Task: estimate the r2SCAN meta-GGA result for Hf₄CN (space group P3̄m1) (remark: the magnetic order is undecided).
Answer: largest atomic moment 0.04 μB, magnetisation 0.07 T and size of the spin polarisation at Fermi level 1 %